| crystal | space group | method | result |
|---|---|---|---|
| ScHf$_2$Zn$_9$ | R-3m, No. 166 | r2SCAN meta-GGA | average Bader charge of Sc 1.51 e; average Bader charge of Hf 1.19 e; average Bader charge of Zn -0.43 e |
| C$_4$H$_{13}$Cl$_2$N$_5$O$_2$ | C2/c, No. 15 | r²SCAN+rVV10 | K/μ 3.22; longitudinal sound velocity 3.95 km/s; shear wave velocity 1.85 km/s; mean sound speed 2.08 km/s; T$_D$ 291 K; κ$_L$,min 0.94 W/m·K |